Computed values

DFT-r2SCAN predicts that La2MgCo2 (Cmmm) has a formation energy from the elements of -0.03 eV atom⁻¹.
DFT-r2SCAN gives Ta3NbFe2 (P4/mmm) a formation energy from the elements of 0.01 eV atom⁻¹.
DFT-r2SCAN predicts that CuInGa5 (P4/mmm) has a formation energy from the elements of 0.10 eV atom⁻¹.
DFT-r2SCAN predicts that Ni7Pt5 (P2) has a formation energy from the elements of -0.10 eV atom⁻¹.